Q: What does r²SCAN-D4//PBE0-D3(BJ) give for the gas-phase reaction SiCl4(NMe3) → SiCl4 + NMe3 (remark: not checked against measurements; a ligand is only loosely held)?
A: The bond strength as the dissociation enthalpy at T = 298 K is 16.3 kJ/mol.

Q: What does PBE0-D3(BJ) give for the gas-phase reaction ScCp2(NMe2) → ScCp2 + NMe2 (remark: not checked against measurements)?
A: The bond strength as the dissociation enthalpy at T = 298 K is 299.7 kJ/mol and the reaction entropy at 298 K and 1 bar is 218 J/(mol K).